Computed values

amorphous Ge41Sb28Se16Te15 by r2SCAN with HSE06's shift (remark: a learned potential made the glass; this method failed a lab check: Tauc gap, between like materials) => theoretical Tauc bandgap Eg 0.433 eV
amorphous 51.9HfO2-32.8ZrO2-5.8Y2O3-9.5SiO2 (mol%) by r2SCAN+rVV10 (remark: a learned potential made the glass) => density (d) 7.123 g/cm3, Young's modulus E 133 GPa, average cation coordination 6.22, mean bond length 2.108 Å, energy of formation ΔEf -3.65 eV per atom
amorphous 56.5In2O3-21ZnO-17.7GeO2-4.8Al2O3 (mol%) by r2SCAN+rVV10 (remark: a learned potential made the glass) => density (d) 6.290 g/cm3, Young's modulus E 97.7 GPa, average cation coordination 5.28, mean bond length 2.085 Å, energy of formation ΔEf -1.84 eV per atom
a-Si0.54Al0.26Y0.14B0.06O0.795N0.65 by r2SCAN meta-GGA (remark: a learned potential made the glass) => static dielectric constant 9.56
a-Si75N5H20 (mass density 2.348 g cm⁻³) by r2SCAN+rVV10 (remark: a learned potential made the glass) => Young's modulus E 106 GPa, mean coordination number 3.95, mean bond length 2.270 Å, energy of formation ΔEf 0.149 eV per atom, pressure 4.6 GPa
a-Ge47Sb19Se34 by r2SCAN with HSE06's shift (remark: a learned potential made the glass) => refractive index n at λ = 1550 nm 4.130
amorphous 65TiO2-35HfO2 (mol%) by r2SCAN with HSE06's shift (remark: a learned potential made the glass) => theoretical Tauc bandgap Eg 4.12 eV, refractive index n at λ = 633 nm 2.309
a-Ge32Sb15Se28Te25 by r2SCAN+rVV10 (remark: a learned potential made the glass) => density (d) 5.303 g/cm3, Young's modulus E 26.5 GPa, mean coordination number 2.82, mean bond length 2.638 Å, energy of formation ΔEf -0.0548 eV per atom